crystal & space group & case & functional & remark & result \\
\hline
Ge4SSe2Te & Pm & +3.38% shear strain between [100] and [010] & HSE06@PBE & - & calculated E$_g$ 0.99 eV \\
orthorhombic PtCoSi$_2$ & Pmc2$_1$, No. 26 & uniaxial strain ∥ [100]: +2.4%, transverse dimensions constant & PET-OMat-S (machine-learned potential) & - & strain energy per atom 4.881 meV atom⁻¹; uniaxial tensile stress (negative in compression) 4.803 GPa \\
monoclinic Cu$_6$SeS$_5$ & Cm, No. 8 & - & PET-OMat-S (machine-learned potential) & - & shear modulus (VRH average) 22.48 GPa; E$_{VRH}$ 61.54 GPa; Poisson's ratio (Hill) 0.369; longitudinal acoustic velocity (polycrystalline average) 4.685 km s⁻¹; polycrystalline transverse sound velocity 2.136 km s⁻¹; Debye characteristic temperature from elastic data 276.5 K \\
Co3Ni3Sn4S4 & Cm & +0.8% biaxial strain in the (001) plane & PBEsol & - & calculated E$_g$ 0.00 eV \\
orthorhombic Ta$_2$W$_2$CN$_3$ & Imm2, No. 44 & uniaxial [100] strain of -1.2% & r2SCAN & - & calculated E$_g$ 0.00 eV \\
monoclinic CrBr$_2$ & C2/m, No. 12 & under an applied pressure of 3 GPa & PBE & not the ground state & largest single-site spin moment (m$_{max}$) 3.674 μB \\
rhombohedral HfNbC$_2$ & R-3m, No. 166 & - & PBE & - & cell parameter a 3.222 Å; c 15.83 Å; ρ 10.34 g cm⁻³; nearest-neighbor distance averaged over all atoms 2.269 Å \\
orthorhombic PdB & Pnma, No. 62 & - & r2SCAN & doubtful: it relaxed to a cell whose proportions differ from the given one's by over 8% & atomic volume 10.7 Å³/atom \\